First-principles data

BiP6 (C2/m, no. 12) | MACE-MPA-0 (machine-learned potential) | energy of formation 0.2 eV/atom
PtNi2Cu4 (R3m, no. 160), +1% [0001] uniaxial strain | GGA-PBE | volume 12 Å³/atom
Sb4SSe2Te3, sheet | GGA-PBE (remark: doubtful) | electron affinity 4.6 eV
In2NAs (P3m1, no. 156), under biaxial strain of +0.75% in the (0001) plane | PET-OMat-S (machine-learned potential) | energy relative to the unstrained cell 0.770 meV/atom | mean in-plane stress, positive in tension 0.743 GPa
ordered Sc0.6Al0.4N (R-3m, no. 166), under biaxial strain of -1% in the (11-20) plane | GGA-PBE | lattice constant c 37.29 Å | density 4.231 g/cm³ | mean distance to the nearest neighbour 2.141 Å | shortest distance from Sc to its first shell of neighbours 2.201 Å | longest distance from Sc to its first shell of neighbours 2.212 Å | strain normal to the (11-20) plane 0.497 %
La2ScGaO6 (P2_1/c, no. 14), using the La2ScInO6 cell parameters | MACE-MPA-0 (machine-learned potential) | bulk modulus 102 GPa
Ba2AlNbO6 (Fm-3m) | GGA-PBE | lowest optical phonon at the zone centre (negative if imaginary) 136.8 cm⁻¹
TiTaAl4 (Amm2, no. 38), under biaxial strain of -2% in the (010) plane | PET-OMAD-S (machine-learned potential) | energy relative to the unstrained cell 8.634 meV/atom | mean in-plane stress, positive in tension -4.229 GPa